Simulation summary

| formula | space group | system | functional | remark | result | measured |
|---|---|---|---|---|---|---|
| BaAl2Ge2 | I4/mmm | - | HSE06 | - | computed band gap 0.00 eV | - |
| SiNBr | Iba2 | - | r2SCAN | - | magnetization M 0.00 Bohr magnetons per atom | - |
| Cu2ZnB2S5 | C2 | - | r2SCAN | - | D_calc 4.12 g/cm3; energy above the lowest-energy combination of other phases 38 meV per atom; cohesive energy E_c 4.16 eV atom⁻¹ | - |
| PtInGa | P4/nmm | - | r2SCAN | - | bulk modulus B 119 GPa | - |
| KFeZnP2 | Cccm | - | r2SCAN linear response | - | energy width of the spin-wave dispersion from a linear-response (LR) calculation 308 meV; θ_CW (linear response) -2364 K; magnon velocity from linear response 133.3 km/s | - |
| LiAlSi2O6 | Aea2 | - | r2SCAN | - | enthalpy of formation -3.02 eV atom⁻¹ | LiAlSi2O6 (α spodumene, C2/c): formation enthalpy -730.1 kcal/mol (298 K) |
| Ir2CoSi | Pnma | - | r2SCAN | - | cell volume per atom 13.1 A^3/atom | - |
| AcNi2Sn2 | P2_1/m | - | PBEsol | metallic, and in good metals electrons carry most of the heat | average sound velocity v_m 2.00 km/s; maximum speed of sound in any direction 4.22 km/s; lowest elastic wave velocity along any direction 1.22 km/s; longitudinal acoustic impedance of the polycrystalline aggregate 36.1 MRayl; amorphous limit of the lattice thermal conductivity at room temperature from the Cahill model 0.52 W m-1 K-1 | - |
| YB2C2 | P4/mbm | compare: mixture | BEEF-vdW against the same mixture | - | ΔE vs. competing-phase mixture (BEEF-vdW) -19 meV per atom | - |
| Fe8Rh11 | I4/mmm | - | r2SCAN | - | largest site-resolved magnetic moment 3.44 μB; magnetic polarization J 1.77 T; absolute value of the spin polarization at E_F 69 %; FM stabilisation energy against the most favourable competing order 6 meV per magnetic atom | - |
| sodium tetrahydridoborate | Cc | - | PBE | - | bulk modulus B 14 GPa | NaBH4 (Fm-3m): bulk modulus 15 GPa |
| W9In | P4/mmm | - | r2SCAN | - | bulk modulus B 262 GPa | - |